Computed values

- W2Mo2S2Te5Se (space group Cm), +1.5% biaxial strain in the (001) plane: r2SCAN+D3(BJ) volume 23.9 Å³/atom
- AlB2-type ScB2 (space group P6/mmm): revTPSS density of states within about 0.2 eV of the Fermi level 0.304 states/eV per atom, mean Fermi velocity 6.218 10⁵ m/s
- UCo<sub>4</sub>Sn (space group F-43m), +1% uniaxial strain along [111]: DFT (r2SCAN) density of states within about 0.2 eV of the Fermi level 1.089 states/eV per atom, energy relative to the unstrained cell 0.846 meV/atom, uniaxial stress, positive in tension 1.960 GPa
- Ru<sub>3</sub>Ni<sub>2</sub>Al<sub>5</sub> (space group P2/m), -0.75% biaxial strain in the (001) plane: DFT (PBEsol) volume 12.5 Å³/atom